DFT results

The (11-20) face of Cd3Zn2Se2Te3 (R3m) (thickness t = 4.4 Å) was studied in HISS, where its conduction band minimum below the vacuum level equals 3.17 eV.